Simulation summary

With r²SCAN+rVV10, we obtain for HfSBr [R3m, No. 160] a least plasma energy over polarisations of 0.39 eV, a ratio of the second-greatest to the greatest of the three principal plasma energies of 1, a share of sunlight that a flat surface absorbs of 76 %, a transmittance of daylight through a film 10 nm thick of 67 %, a plasmonic quality −ε1/ε2 at 633 nm of 0.00 and a reflectance at 633 nm of 25 %. With HSE06+D3, we obtain for BiAl₃In₂Sb₄ [R3m, No. 160] a calculated least direct gap of 1.04 eV and an energy above competing phases of 42 meV/atom. With DFT (r2SCAN), we obtain for calcite-type AlBO₃ [R3̄c, No. 167] (temperature: 300) a lattice thermal conductivity in its best direction at 300 K by the Boltzmann equation in r2SCAN of 46.06 W/(m K), a mean lattice thermal conductivity with one isotope of each element at 300 K by the Boltzmann equation in r2SCAN of 45.72 W/(m K), a share of the heat-carrying phonons' scattering that is by four-phonon collisions at 300 K by the Boltzmann equation in r2SCAN of 3.4 %, a free path beyond which half of the heat is carried at 300 K by the Boltzmann equation in r2SCAN of 36.8 nm, a lattice thermal conductivity along a at 300 K by the Boltzmann equation in r2SCAN of 46.06 W/(m K) and a lattice thermal conductivity along b at 300 K by the Boltzmann equation in r2SCAN of 46.06 W/(m K). With r²SCAN+rVV10, we obtain for a SnBiSe₂(101̄4) slab [R3̄m, No. 166] a surface energy of 0.0 J/m2. Calculations on Bi2O3 [P63mc] with r²SCANh, of the electrons alone, at long wavelengths yield a birefringence of 0.017 and a refractive index of 2.580. When Bi2O3 (monoclinic, P21/c) is measured, the refractive index is 2.45 (at 589 nm, only one index listed). With DFT (r2SCAN), we obtain for Al₄LaSb₅ [P3m1, No. 156] a volume of 31 Å³/atom. With DFT (PBEsol), we obtain for Re₂W₃C₂N [P6̄m2, No. 187] a density of 17.62 g/cm³ and a states at Fermi level of 0.36 per eV per atom. Calculations on Al₄NiNdGe₂ [R3̄m, No. 166] with DFT (r2SCAN) (remark: 4f moments left out) yield a magnetic moment of 0.0 μB/atom. Calculations on BiNiLa [F4̄3m, No. 216] (temperature: 900, bands: hse06, carriers: electrons, doping: 19) with phonons at Γ and the response to a field (r²SCAN) yield a static permittivity, as AMSET was given it of 24.1 and a polar phonon's effective energy of 16 meV. With DFT (r2SCAN), we obtain for K₂SiS₄ [P1̄, No. 2] a Debye mean of the sound speeds of 2.41 km/s, a highest sound speed in any direction of 4.39 km/s, a lowest sound speed in any direction of 1.71 km/s, an acoustic impedance of a polycrystal of 8.1 MRayl and a least lattice thermal conductivity at 300 K by Cahill's model of 0.49 W/(m K). With r²SCAN+rVV10, we obtain for SnAlSbTe [R3m, No. 160] a bulk modulus of 24 GPa. With DFT (r2SCAN), we obtain for Al₄C₂SeS [I4̄, No. 82] a lattice thermal conductivity in its best direction at 300 K by the Boltzmann equation in r2SCAN of 34.96 W/(m K). Calculations on SiTe₂ [I4₁/acd, No. 142] with DFT (r2SCAN) yield a magnetic moment of 0.0 μB/atom. With Boltzmann equation in r²SCAN+rVV10, with Be's mass set to 24.3, we obtain for BeZnSe₂ [R3m, No. 160] (temperature: 300, mass of: Be, mass: 24.3) a share of the lattice thermal conductivity that is tunnelling between modes at 300 K by the Boltzmann equation in r2SCAN, with one element's mass changed of 0.30 %, a share of the heat-carrying phonons' scattering that is by four-phonon collisions at 300 K by the Boltzmann equation in r2SCAN, with one element's mass changed of 10.6 %, a free path beyond which half of the heat is carried at 300 K by the Boltzmann equation in r2SCAN, with one element's mass changed of 76.0 nm, a lattice thermal conductivity along a at 300 K by the Boltzmann equation in r2SCAN, with one element's mass changed of 19.53 W/(m K), a lattice thermal conductivity along b at 300 K by the Boltzmann equation in r2SCAN, with one element's mass changed of 19.53 W/(m K) and a lattice thermal conductivity along c at 300 K by the Boltzmann equation in r2SCAN, with one element's mass changed of 16.92 W/(m K). With DFT (r2SCAN), we obtain for Be4SiO3N2 [I-4m2] (temperature: 300, grain: 20) a lattice thermal conductivity in its best direction at 300 K by the Boltzmann equation in r2SCAN of 253.14 W/(m K), a mean lattice thermal conductivity with one isotope of each element at 300 K by the Boltzmann equation in r2SCAN of 208.76 W/(m K), a share of the heat-carrying phonons' scattering that is by four-phonon collisions at 300 K by the Boltzmann equation in r2SCAN of 3.9 %, a free path beyond which half of the heat is carried at 300 K by the Boltzmann equation in r2SCAN of 83.8 nm, a lattice thermal conductivity along a at 300 K by the Boltzmann equation in r2SCAN of 253.14 W/(m K) and a lattice thermal conductivity along b at 300 K by the Boltzmann equation in r2SCAN of 253.14 W/(m K). With Boltzmann equation in r²SCAN, we obtain for Y3GaTe6 [Cmc21] (temperature: 300) a mean lattice thermal conductivity at 300 K by the Boltzmann equation in r2SCAN of 1.46 W/(m K), a lattice thermal conductivity in its worst direction at 300 K by the Boltzmann equation in r2SCAN of 1.24 W/(m K), a ratio of the best direction's lattice thermal conductivity to the worst's at 300 K by the Boltzmann equation in r2SCAN of 1.29, a mean width of the phonons, as a share of their frequency, at 300 K by the Boltzmann equation in r2SCAN of 1.74 % and a share of the lattice thermal conductivity that is tunnelling between modes at 300 K by the Boltzmann equation in r2SCAN of 9.52 %. With r²SCAN+rVV10, we obtain for NbHfONS₂ [P2₁, No. 4] a calculated band gap of 1.9 eV. Calculations on a SnZnAs₂(211) slab [P4̄2c, No. 112] with r²SCAN+rVV10 yield a surface energy of 0.8 J/m2. Calculations on the (11-20) surface of Ge5SeS4 [R3m] with DFT (r2SCAN) yield a surface energy of 0.3 J/m2. With Boltzmann transport at a constant relaxation time (r²SCAN's bands fitted to HSE06's, with spin-orbit coupling), we obtain for BaSe₂ [C2/c, No. 15] (temperature: 600, bands: hse06, doping: 19) a Seebeck coefficient with 10¹⁹ holes per cm³ at 600 K from the bands alone of 518 μV/K, a conductivity mass with 10¹⁹ holes per cm³ at 600 K of 1.94 mₑ, a complexity factor with 10¹⁹ holes per cm³ at 600 K of 1.7, a peak power factor with holes at 600 K for 10 fs of 22.0 μW/(cm K²), a peak power factor with holes at 600 K for 10 fs along the best axis of 46.8 μW/(cm K²) and a ratio of the best axis's peak power factor with holes at 600 K to the worst axis's at that doping of 15.7. Calculations on VTl₃Se₄ [Pnma, No. 62] with DFT (r2SCAN) yield a volume of 31 Å³/atom. With DFT (r2SCAN), we obtain for Be₂Ti₄C₅ [P3̄m1, No. 164] a resistivity at 300 K of a square wire 8 nm wide in r2SCAN of 35.8 μΩ cm. With DFT (r2SCAN), we obtain for RhPO4 [Imma] an electronic permittivity behind the polarons of 4.64 and a static permittivity behind the polarons of 6.8. Calculations on PtGe₄As₂ [Pnma, No. 62] (non-spin-polarized) with DFT (r2SCAN) yield a density of 7.14 g/cm³, a cohesive energy of 3.86 eV/atom and a states at Fermi level of 0.382 per eV per atom.